DFT results

When CoNi3Cu4 (P4mm) is calculated with EAM (force field), the bulk modulus is 137 GPa. When Ag3 Pd3 Sn2 (R3m) is calculated with PET-MAD-S 1.6 (machine-learned potential), the formation energy is -0.26 eV/atom.